Na₂NiH₄ (#139), neutral Li in an interstitial position (Liᵢ), 35 atoms per supercell, pure elements as reference by SevenNet-0 (machine-learned potential) -> formation energy 0.06 eV
ZrPtSi2 (P21/m), neutral Si vacancy (8-fold site), 32-atom cell, from the pure elements by DFT (r2SCAN) -> formation energy 1.55 eV
Cd4HgZnS6 (P3m1), neutral Li interstitial, 36-atom cell, from the pure elements by PBEsol+D3 (remark: doubtful: it includes the strain energy of another functional's geometry) -> formation energy -0.84 eV
Sc2TiPt9 (P4/mmm), neutral Pt vacancy (site 3 of 4), 24-atom cell, from the pure elements by LAK (remark: doubtful: it includes the strain energy of another functional's geometry) -> formation energy 1.72 eV
Ti₃MnPd₄ (#123), neutral Ti vacancy (VTi) (14-fold site), 32 atoms per supercell, pure elements as reference by DFT (r2SCAN) (remark: doubtful: it includes the strain energy of another functional's geometry) -> formation energy 3.09 eV
Sc₄GeCBi (#11), neutral C vacancy (VC), 28 atoms per supercell, pure elements as reference by DFT (PBEsol) -> formation energy 2.01 eV
Ga₅AlN₆ (#21), neutral N vacancy (VN) (next to 1 Al and 3 Ga), 24 atoms per supercell, pure elements as reference by SevenNet-0 (machine-learned potential) -> formation energy 4.82 eV
GeSi₂ (#69), neutral Ge vacancy (VGe) (next to 2 Ge and 2 Si), supercell size: 60 atoms, chemical potential limit: Si-rich by hybrid DFT (HSE06) (remark: doubtful: it includes the strain energy of another functional's geometry) -> formation energy 3.67 eV
TaFe₄Au (#216), neutral Au vacancy (VAu), 24 atoms per supercell, pure elements as reference by optPBE-vdW (remark: doubtful: it includes the strain energy of another functional's geometry) -> formation energy 2.74 eV
Ti₃AsN (#63), neutral As vacancy (VAs), 30 atoms per supercell, pure elements as reference by DFT (r2SCAN) -> formation energy 3.61 eV
Zr₃TiSb₂As₂ (#156), neutral Ti on the Sb site (TiSb) (next to 3 Ti and 3 Zr), 32 atoms per supercell, pure elements as reference by DFT (r2SCAN) -> formation energy 3.79 eV
Sc3CAs (Cmcm), neutral C vacancy, 30-atom cell, from the pure elements by hybrid DFT (HSE06) (remark: doubtful: it includes the strain energy of another functional's geometry) -> formation energy 1.52 eV